{"compound": "Mo2SeTe3", "space_group": "P3m1", "method": "PBE+D3(BJ)", "lattice constant a [Å]": 3.440, "lattice constant c [Å]": 13.44, "density [g/cm³]": 7.882, "mean distance to the nearest neighbour [Å]": 2.657}